crystal & symmetry & system & theory & remark & result \\
\hline
IGZO (InGaZnO$_{4}$) & - & O PKA, layered, Ga/Zn ordering, b < a < c, PKA with 1 Ga and 3 In nearest neighbours, 182 atoms at 0 K, fired in the [1 -0.25 -0.31] direction, 65° from the closest bond, track passing 0.7 Å from the O atom 4.5 Å ahead, one simulation of a 13.1 eV kick & PBEsol on r²SCAN geometries & not checked against measurements; may depend on the k-points and the cell's size & stored defect energy after relaxation 4.97 eV \\
beta-Si3N4 & P63/m & Hg on Si's site, charge 0, spin 1, about Cs symmetry, nucleus: N with 2 Si at 1.65 to 1.67 Å and 1 Hg at 2.04 Å, 3.45 Å from the atom with the most spin, mean of 2 alike & r²SCAN on HSE06 geometries & - & C$_{Q}$(¹⁴N) -2.04 MHz; atomic spin population (Voronoi partitioning) 0.094 electrons \\
substitutional Mn at the Ni site of the Si-terminated NiSi$_{2}$(111)/Ti-terminated TiN(111) coincident-site heterointerface & - & one solute per 0.88 nm² of interface, lattice-matched at 7:12 surface cells with a 10.9° twist, mismatch strain of -2.8% and -2.8% taken up by TiN & RPBE & not checked against measurements; an idealized interface, with no sites tried inside the TiN & solute segregation energy to the energetically preferred site from a substitutional site in bulk NiSi$_{2}$ (negative if bound) 0.29 eV \\
the 180° domain wall on (11-20) in R3c LiNbO3 & - & the Y wall, at -2% biaxial strain across the polar axis & r²SCAN+rVV10 & not checked against measurements & DW energy 187.8 mJ/m²; activation energy per unit area for moving the entire domain wall one step 50.9 mJ/m²; electric field at which the barrier to whole-wall motion vanishes at 0 K 6.4 MV/cm; domain-to-domain polarization change, ΔP 174.6 μC/cm²; lattice expansion perpendicular to the wall plane -1 pm; largest Bloch-like polar displacement in the wall 0.03 Å \\
Mo(NH$_{3}$)P(PF$_{3}$)* → Mo(NH$_{3}$)(PF$_{3}$)* + P* on the Mo/N-terminated β-Mo$_{2}$N(001) surface & - & - & harmonic transition-state theory on r²SCAN+rVV10//rev-vdW-DF2 & the same calculation in rev-vdW-DF2 missed its lab check on barriers & log10(k$_{1}$/s⁻¹), forward step, T = 200 °C 3.8; log10(k$_{1}$/s⁻¹), forward step, T = 300 °C 5.4; log10(k$_{1}$/s⁻¹), forward step, T = 400 °C 6.5; log10 of the reverse reaction rate per site in s⁻¹ at unit coverages and 300 °C 10.1 \\
amorphous Ga-Zn mixed oxide with a molar Ga-to-Zn ratio of 1:1 & - & Ga atom (bonded to 4 O; 3.80 Å from the defect) at interstitial H (charge -1; as a hydroxyl; nearest metals Zn at 2.2 Å, Zn at 2.5 Å, Ga at 2.7 Å, Ga at 2.8 Å and Ga at 3.0 Å) & LAK on r²SCAN geometries & such values missed their lab check; a learned potential made the glass; metals trap two of the electrons & C_Q(⁷¹Ga) 22.2 MHz \\
single-silanol-terminated (101) surface of α-cristobalite SiO$_{2}$ with a hydroxyl density of 4.9 nm⁻² & - & etch step (*CH2)2(*O)SiF + H(g) → (*CH2)2SiF• + *OH (H• breaking the Si-O back bond, from the O side; CH2 in place of two of the site's O neighbours), computational cell spanning 1.63 nm² in the surface plane & r²SCAN+rVV10 & - & calculated E$_{gap}$ (thin slab, incl. surface states, before reaction) 6.29 eV; calculated E$_{g}$ of the thin slab at the TS, surface states included 1.40 eV; calculated band gap of the thin slab with adsorbed products, including surface states 2.32 eV \\
argutite (germanium oxide) & - & Ir-on-Ge substitution & DD-RSH-CAM & - & nearest-neighbour Ir–O distance, charge state +3 1.88 angstrom; distance of the Ir atom from the lattice site, charge +3 0.04 angstrom; nearest-neighbour Ir–O distance, charge state +2 1.86 angstrom; distance of the Ir atom from the lattice site, charge +2 0.00 angstrom; nearest-neighbour Ir–O distance, charge state +1 1.92 angstrom; distance of the Ir atom from the lattice site, charge +1 0.01 angstrom \\
titanium (Ti) & P6$_{3}$/mmc, No. 194 & tungsten on the titanium sublattice at the γ$_{us}$ configuration for (10$\bar{1}$0) slip by 1/3[$\bar{1}$2$\bar{1}$0] & r2SCAN & not checked against measurements; this method probably overstates the magnetism & segregation energy at the site closest to the fault plane (negative = bound) -0.358 eV \\
H/Nb(110) with 1.1 H atoms nm⁻² adsorbed on the originally clean surface & - & reaction H(g) → H(surface), simulation cell with a 0.92 nm² cross-section parallel to the surface & r²SCAN+rVV10 & this method missed its lab check & average ΔE of reaction over the coverage range from zero to the present coverage -3.41 eV \\
clean silver (111) surface & - & ordered monolayer of the alcohol C12H26O (R-OH → RO* + ½ H2, R = dodecyl) & r²SCAN+rVV10 on rev-vdW-DF2 geometries & not checked against measurements; a small difference, which magnifies errors & incremental reaction energy per added molecule (3.97 → 4.63 nm⁻², negative if exothermic) -1.0 eV; incremental reaction energy per added molecule (4.63 → 5.56 nm⁻², negative if exothermic) -0.8 eV \\
4H-silicon carbide & P6$_{3}$mc, No. 186 & Cl-on-C substitution next to a vanadium-on-Si substitution, 4H polytype, charge +2, spin 1, on the quasi-cubic site of C and the quasi-cubic site of Si, about C3v symmetry, nucleus: Cl with 3 Si at 2.29 Å and 1 V at 2.35 Å, part of the defect, 2.35 Å from the atom with the most spin & r²SCAN on HSE06 geometries & the isotropic part lacks core polarization; in a test radical the isotropic part was over 25% off the all-electron value & Fermi contact term for ³⁵Cl -6.09 MHz; axial part b of the chlorine-35 hyperfine interaction (where A∥ = a + 2b) -0.32 MHz \\